Computed values

## ZnLaPO [P4/nmm, no. 129], V_{P}
r2SCAN with HSE06 band edges results
remark: further charges may be stable
(+/0) charge transition level above the VBM: 1.43 eV
(+/0) charge transition level below the CBM: 0.01 eV

## 21R-SiC, Cᵢ
r2SCAN with HSE06 band edges results
PL FWHM (300 K, hole capture, initial charge 0): 0.50 eV

## MgTe0.896Se0.104 [P63mc], random alloy
HSE06 results
theoretical E_gap: 3.2 eV

## MgS₂O₆F₂ [P3̄, no. 147]
r2SCAN+rVV10 results
out-of-plane distance between a layer's outermost nuclei: 6.18 Å
monolayer strain on release from the crystal: -0.6 %
center-to-center distance between adjacent layers in the bulk: 6.52 Å
shortest interlayer contact: 2.93 Å

## enstatite (MgSiO₃), Al_{Si}, crystallographic site 8c, frac. coords. [0.2, 0.03, 0.84]
r2SCAN with HSE06 band edges results
PL FWHM (300 K, electron capture, initial charge 0): 0.75 eV

## Ba2W3O10 [C2/m], (100) surface, ending in half a plane of O over O, from the bulk band edges
HSE06 results
ionization energy: 4.3 eV

## Cd₂CaP₂ [P3̄m1, no. 164], (0001) slab, terminated by Cd over P, from the bulk band edges
HSE06 results
conduction band minimum below the vacuum level: 2.6 eV

## c-In₂O₃, Oᵢ
HSE06 results
metastable (−/2−) charge transition level above the VBM: 2.03 eV
metastable (−/2−) charge transition level below the CBM: 0.57 eV

## Ge2ON2 [Cmc21], N on Ge's site
r2SCAN with HSE06 band edges results
ZPL for capture of a valence-band hole (initial charge state 0): 2.32 eV
reorganization energy for hole capture by the q = 0 defect: 0.81 eV
average phonon energy for hole capture in charge state 0: 84 meV
classical barrier ΔEb for non-radiative hole capture in the 0 charge state: 0.69 eV
emission peak energy for radiative hole capture in charge state 0: 1.50 eV
PL FWHM (300 K, hole capture, initial charge 0): 0.64 eV

## Au₄AgMg [C2/m, no. 12], (010) slab, terminated by 2 Au over MgAg
r2SCAN results
surface energy per unit area: 1.1 J m⁻²

## Ni₂YSi₂ [I4/mmm, no. 139], (101) slab, terminated by a half layer of Y over Ni
r2SCAN results
outward shift δz of outer Y atoms with respect to mid-slab: -0.25 Å

## CuLiCO₃ [P2₁/c, no. 14]
r2SCAN with HSE06 band edges results
remark: only lower bounds
p-type limit of EF − EV: -0.72 eV
n-type doping limit (E_CBM − EF): 2.55 eV

## Mn₂FeC₆N₆ [P3̄1m, no. 162], (101̄0) slab, terminated by 2 N over Mn
r2SCAN results
theoretical surface gap: 3.13 eV

## SiO₂ [C222₁, no. 20], N_{O}, Wyckoff site 4b, x = 0, y = 0.15, z = 0.25
r2SCAN with HSE06 band edges results
N_unpaired (q = +1): 2
N_unpaired (q = 0): 1
N_unpaired (q = -1): 0.00

## rhodonite (Mn₄CaSi₅O₁₅), (100) slab, terminated by MnO over O, from the bulk band edges
r2SCAN+U results
ionization energy: 5.8 eV

## Si₀.₃₃₃Ge₂.₆₆₇N₄ [P6₃/m, no. 176], statistically disordered mixed crystal
r2SCAN results
enthalpy of formation: -0.3 eV atom⁻¹